[DFT (r2SCAN)] InGaZnO₄:Ce (R3m, 11.1% substitution on the Ga site, [Ce] = 1.4×10²¹ cm⁻³), charge-neutral periodic doped supercell, Ga and Zn in different crystal layers, at the pristine r2SCAN lattice parameters (remark: not checked against measurements): average linear lattice strain if the cell were allowed to relax = 0.836 %, stress-free strain along c = 0.742 %, lattice strain perpendicular to the c axis upon cell relaxation = 0.884 %, doping-induced linear strain coefficient β (ε = βN) = 6.14 Å3, calculated Eg(strained) − Eg(unstrained) for the dopant-induced lattice strain alone = -0.094 eV
[rev-vdW-DF2//r²SCAN+rVV10] (2×1)-reconstructed Si₀.₅Ge₀.₅(100) surface with each dimer atom terminated by one fluorine atom, etch step F2(g) → F (on a further Si) + F (on the site's own Si and its neighbour Ge), with the surface's Si-Ge parted (the first reaction of F2 near the Si-Si back bond of (*Ge)(*GeF)(*Si)SiF), at a site with one Si that starts bonded to F at 1.59, Si at 2.35, Ge at 2.39 and Ge at 2.47 Å, 1.22 nm² cell (remark: r2SCAN+rVV10 missed its lab check on barriers; another bond may react more easily; one random arrangement of the alloy; the saddle may be that of another motion): activation barrier relative to the adsorbed reactants = 0.06 eV, TS energy relative to isolated reactants = -0.10 eV, back-reaction barrier = 6.42 eV, overall Ea (max. rise from any state to a later state) = 0.06 eV
[RPBE + a Boltzmann size-effect model] V₂GaC MAX phase, orientation-averaged, single crystal, diffuse surface scattering (p = 0) (remark: not checked against measurements; its bulk resistivity comes from a calculation that missed its lab check): thin-film resistivity at 295 K and 5 nm thickness = 36.8 μΩ·cm, thin-film resistivity at 295 K and 10 nm thickness = 30.1 μΩ·cm, thin-film resistivity at 295 K and 20 nm thickness = 26.7 μΩ·cm, thin-film resistivity at 295 K and 50 nm thickness = 24.9 μΩ·cm
[transition-state theory on RPBE with r²SCAN+rVV10's prefactor] single adatom of Cu on Ta(110) with one quarter of its top-layer sites taken by Sn (remark: not checked against measurements; the added element's arrangement is assumed): site-to-site jump frequency per path along the easiest direction at 25 °C = 2.5 s⁻¹, site-to-site jump frequency per path along the easiest direction at 100 °C = 630 s⁻¹, site-to-site jump frequency per path along the easiest direction at 250 °C = 330000 s⁻¹, site-to-site jump frequency per path along the easiest direction at 400 °C = 1.1e+07 s⁻¹
[RPBE//rev-vdW-DF2] H₂(ads) + Cl(ads) → HCl(ads) + H(ads) on Si-terminated NiSi₂(111) (remark: not checked against measurements): energy of reaction with all species adsorbed separately = 0.79 eV
[PBEsol on rescaled r²SCAN geometries (VASP)] indium phosphide in F-43m, cubic, interstitial helium at an intrinsic stacking fault on the (111) plane, net charge 0 e (remark: not checked against measurements): defect–fault interaction energy at the energetically preferred fault site, negative if attractive = -0.167 eV
[DFT (r2SCAN)] InGaZnO₄ with an amorphous structure, In atom (bonded to 5 O; to 6 O without the defect; 2.51 Å from the defect) at an O vacancy holding two H (charge 0; as two H on metals; the missing O was bonded to 2 In, 1 Ga and 1 Zn; nearest metals Ga at 2.1 Å, In at 2.2 Å, Zn at 2.3 Å, In at 2.5 Å and Zn at 3.2 Å) (remark: not checked against measurements; a learned potential made the glass; with the core hole its sign may differ): initial-state ΔBE(In 1s) vs. the In mean in the defect-free film = 0.06 eV, initial-state In 1s core-level shift (CLS) from the same atom's binding energy in the pristine structure = 0.09 eV
[DFT (r2SCAN)] non-crystalline In-Ga oxide of metal composition In:Ga = 1:1, O atom (bonded to 1 In and 2 Ga; 3.11 Å from the defect) at interstitial H (charge -1; as H on metal; nearest metals In at 1.9 Å, In at 2.3 Å, In at 2.7 Å, In at 3.2 Å and Ga at 3.4 Å) (remark: not checked against measurements; a learned potential made the glass; usually not the lowest form at this charge; without the cell's charged background, about 0.2 eV higher per unit of positive charge; with the core hole its sign may differ): initial-state ΔBE(O 1s) vs. the O mean in the defect-free film = 0.33 eV, initial-state O 1s core-level shift (CLS) from the same atom's binding energy in the pristine structure = -0.05 eV